* WO(C2H5)F3 adsorbed on W(110): rev-vdW-DF2 (remark: this method missed its lab check) ΔE$_{f}$ (vs. W(s), CH$_{4}$(g), HF(g), H$_{2}$O(g), H$_{2}$(g)) -3.14 eV